Simulation summary

With harmonic transition-state theory on RPBE//rev-vdW-DF2, we obtain for the reaction Ru(EtCp)2* → Ru(EtCp)* + (EtCp)* on Ru(10-15) precovered with 1.2 (EtCp) per nm² (1.69 nm² cell) (remark: an adsorbed state may be short-lived; may be too fast, as any rise to the separated fragments isn't counted; the reactant is unbound in this method, so this means little) a log10 of the forward rate coefficient in s⁻¹ at 200 °C of 13.0, a log10 of the forward rate coefficient in s⁻¹ at 300 °C of 13.1 and a log10 of the forward rate coefficient in s⁻¹ at 400 °C of 13.1.
Calculations on H loss from cyclo[C(CH2CH3)(O)CCHCHCHCH]* to the surface, giving cyclo[C(CH2CH3)(O)CCCHCHCH]* + H*, on Mo(321) with harmonic transition-state theory on optB88-vdW//rev-vdW-DF2 (remark: the same calculation in rev-vdW-DF2 missed its lab check on barriers) yield a log10 of the forward rate coefficient in s⁻¹ at 200 °C of 6.9, a log10 of the forward rate coefficient in s⁻¹ at 300 °C of 8.1, a log10 of the forward rate coefficient in s⁻¹ at 400 °C of 9.0 and a log10 of the reverse rate constant in s⁻¹ at 300 °C, per site at unit coverages of 0.4.
Calculations on the reaction Rh(C2H4)2(Cp)* → Rh(cyclo[CCHCHCHCH])(C2H4)2* + H* on Rh(211) with harmonic transition-state theory on RPBE//rev-vdW-DF2 (remark: the barrier may be far too high, as the path may not begin at the reactant's lowest pose; only an estimate, as no saddle converged) yield a log10 of the forward rate coefficient in s⁻¹ at 200 °C of 8.5, a log10 of the forward rate coefficient in s⁻¹ at 300 °C of 9.4, a log10 of the forward rate coefficient in s⁻¹ at 400 °C of 10.1, a log10 of the reverse rate constant in s⁻¹ at 300 °C, per site at unit coverages of -4.8 and a log10 of the reactive sticking coefficient at 300 °C of -7.0.
With harmonic transition-state theory on rev-vdW-DF2, we obtain for the reaction Ir(acac)(CO)2* + O* → Ir(CH3C(O)CC(CH3)O)(CO)2* + OH* on Ir(111) (acac: acetylacetonate) (remark: this method missed its lab check on barriers) a lg(k_f/s⁻¹) at 200 °C, site-normalised, unit coverages of -2.9, a lg(k_f/s⁻¹) at 300 °C, site-normalised, unit coverages of -0.3, a lg(k_f/s⁻¹) at 400 °C, site-normalised, unit coverages of 1.5 and a log10 of the reverse rate constant in s⁻¹ at 300 °C, per site at unit coverages of 0.6.